Calculated properties

crystal	space group	method	remark	energy relative to the P1 structure [meV/atom]
alpha-quartz silicon dioxide	-	rSCAN	-	-50.64
alpha-tungstic oxide	P4/nmm, tetragonal	PET-OMat-S (machine-learned potential)	doubtful	-50.27